Simulation summary

SrZr$_{3}$N$_{4}$ [R$\bar{3}$m]
functional: DFT (r2SCAN)
net magnetization: 0.0 μB per atom